Computed values

r²SCAN molecular dynamics run on NH2/NH-terminated amorphous Si3N4 after structural rearrangement, recoil ejection of NH from the surface, T = 0 K, supercell area 1.16 nm², one trajectory following a 10.53 eV outward normal recoil of the whole NH species, with its N atom 2.12 Å deeper than the topmost atom and 2 N–Si bonds to the surface (remark: a learned potential made the glass) finished: NH restoring force (t = 4.76 fs) = 5.27 eV/Å, NH restoring force (t = 10.19 fs) = 5.59 eV/Å, NH restoring force (t = 16.77 fs) = 3.38 eV/Å, NH restoring force (t = 24.98 fs) = 1.46 eV/Å, NH restoring force (t = 33.95 fs) = 1.14 eV/Å, NH restoring force (t = 44.98 fs) = 0.72 eV/Å